Computed values

W6SiAs (Pm-3), on the lattice of V6SiAs | DFT-PBEsol | density of states within about 0.2 eV of the Fermi level 0.402 states/eV per atom
ordered ZrAgAl0.25Ga0.75 (Imm2) | r²SCAN+SOC | density of states within about 0.4 eV of the Fermi level 0.582 states/eV per atom